First-principles data

Task: estimate the HSEsol result for TlTeS [P1].
Answer: calculated lowest direct bandgap 1.29 eV, crystallographic density Dx 6.79 g/cm³ and energy relative to competing phases 28 meV per atom

Task: estimate the r2SCAN meta-GGA result for Gd₆IrO₁₂ [R3̄].
Answer: G 67 GPa and E 175 GPa

Experimentally, MgS (Fm-3m) has a density of 2.68 g/cm³ (pycnometry) and a cohesive energy of 185 kcal/mol (six-coordinate structure).
Task: estimate the r²SCAN+rVV10 result for MgS [F-43m].
Answer: crystallographic density Dx 2.08 g/cm³, energy relative to competing phases 58 meV per atom and energy of cohesion 4.09 eV/atom

Task: estimate the r2SCAN meta-GGA result for Nb₄GaB [Cmcm].
Answer: cell volume per atom 15.2 A^3/atom